Q: What does r²SCAN give for Ce6MnSi2S14 (space group No. 143)?
A: The volume is 22.8 Å³ per atom.

Task: estimate the r²SCAN+U result for AgCu7F12 (space group No. 148).
Answer: mean Bader basin volume (Ag) 18.2 Å³, mean Bader basin volume (Cu) 10.5 Å³ and mean Bader basin volume (F) 11.8 Å³

Task: estimate the r²SCAN+rVV10 result for LiTlZnBr4 (space group No. 11).
Answer: hole mass (along b) 1.2 m_e, hole mass (at 19° from [10−1]) 2.2 m_e and hole mass (along [101]) 4.4 m_e

Task: estimate the r²SCAN+rVV10 result for PtGeO4 (space group C2/m).
Answer: bulk over shear modulus 1.50, longitudinal sound speed 4.50 km/s, transverse sound speed 2.67 km/s, mean sound speed 2.96 km/s, Debye temperature 394 K and minimum lattice thermal conductivity 1.1 W/(m K)

Task: estimate the r²SCAN+rVV10 result for NpP2S6 (space group No. 84).
Answer: calculated least direct gap 0.82 eV and calculated band gap with spin-orbit coupling 0.75 eV

Q: What does r²SCAN give for La2RhAgZn4 (space group No. 38)?
A: The plasma frequency is 3.58 eV, the rms Fermi velocity is 4.45 ×10⁵ m/s, the resistivity times mean free path is 18.0 ×10⁻¹⁶ Ω m², the lowest plasma frequency is 3.04 eV, the highest plasma frequency is 4.31 eV and the resistivity times mean free path along best axis is 13.2 ×10⁻¹⁶ Ω m².

Task: estimate the r²SCAN + SOC result for CsLiCd3O4 (space group No. 8).
Answer: valence spin splitting 2 meV and conduction spin splitting 0.00 meV

Q: What does r²SCAN give for YSc4Mg15 (space group No. 123)?
A: The mean Bader charge (Y) is 0.95 e, the mean Bader charge (Sc) is 0.88 e and the mean Bader charge (Mg) is -0.30 e.

Task: estimate the r²SCAN result for Fr2Np2O7 (space group No. 12).
Answer: bulk modulus 51 GPa

Task: estimate the r²SCAN+rVV10 result for GeBi2Po4 (space group No. 166).
Answer: electrons per atom (filled shells, Ge 4s) 1.9, band centre from the valence band top (filled shells, Ge 4s) -7.46 eV, electrons per atom (filled shells, Ge 4p) 2.2, band centre from the valence band top (filled shells, Ge 4p) -3.20 eV, electrons per atom (filled shells, Bi 6s) 2.0 and band centre from the valence band top (filled shells, Bi 6s) -10.97 eV

Q: What does r²SCAN give for Sc5ZrCo4 (space group P4/mmm)?
A: The formation energy is -0.23 eV per atom.

Task: estimate the r²SCAN result for Hf3Zr3RhBi2 (space group No. 189).
Answer: electrons per atom (filled shells, Bi 6s) 1.6, band centre from the Fermi level (filled shells, Bi 6s) -11.86 eV, electrons per atom (filled shells, Bi 6p) 3.6 and band centre from the Fermi level (filled shells, Bi 6p) -3.64 eV

Q: What does r²SCAN give for MnRhCuGa (space group No. 216)?
A: The colour CIELAB (L*) is 77, the colour CIELAB (a*) is -2, the colour CIELAB (b*) is -1 and the colour CIELAB (C*) is 2.

Q: What does HSE06 give for Rb3Bi3UTe8 (space group No. 166)?
A: The calculated band gap is 1.85 eV.

Q: What does r²SCAN give for SrIrCuGe2 (space group No. 119)?
A: The states at the Fermi level is 0.46 per eV per atom.

Task: estimate the r²SCAN result for LaMgRh2Ga2 (space group No. 164).
Answer: states at the Fermi level per eV per atom of its element (La 5d) 0.57, states at the Fermi level per eV per atom of its element (La 4f) 0.073, states at the Fermi level per eV per atom of its element (Rh 4d) 0.34, states at the Fermi level per eV per atom of its element (Ga 4s) 0.032 and states at the Fermi level per eV per atom of its element (Ga 4p) 0.36

Q: What does r²SCAN+rVV10 give for Y4Sb2AsS (space group No. 10)?
A: The formation energy is -1.72 eV per atom.

Task: estimate the r²SCAN+rVV10 result for C14H12N6S2 (space group P-1).
Answer: electron mass (at 16° from the normal to the ac plane) 13 m_e and electron mass (at 30° from the normal to the bc plane) 15 m_e

Task: estimate the r²SCAN result for K2UO2Se2 (space group C2/m).
Answer: distance to the next valence band 0.16 eV

Q: What does r²SCAN give for HfGa2Al3 (space group No. 115)?
A: The wavelength (dip in reflectance) is 460 nm and the reflectance (dip in reflectance) is 55 %.

Q: What does r²SCAN give for rock salt NaF?
A: The bulk over shear modulus is 1.54, the longitudinal sound speed is 5.95 km/s, the transverse sound speed is 3.51 km/s, the mean sound speed is 3.89 km/s, the Debye temperature is 504 K and the minimum lattice thermal conductivity is 1.4 W/(m K).
Experimentally, it has a longitudinal speed of sound of 5.66 km/s (cubic, single crystal, 298 K), a transverse speed of sound of 3.34 km/s (rock salt, polycrystal) and a Debye temperature of 492 K (NaCl structure, from elastic constants, near 0 K).

Task: estimate the r²SCAN+U result for ZnMnCr2F8 (space group No. 12).
Answer: electron density of states mass 0.46 m_e, effective density of conduction states at 300 K 7.9e+18 per cm³, distance to the next conduction band of its spin 0.40 eV, distance to the conduction bottom of the other spin 0.02 eV, hole mass 46 m_e and hole density of states mass 26 m_e

Q: What does r²SCAN give for Nd(SO4)Cl (space group P21/c)?
A: The electron effective mass is 1.50 electron masses.

Task: estimate the r²SCAN result for Y2ZnGa8 (space group No. 123).
Answer: mean Bader charge (Y) 1.51 e, mean Bader charge (Zn) -0.08 e and mean Bader charge (Ga) -0.37 e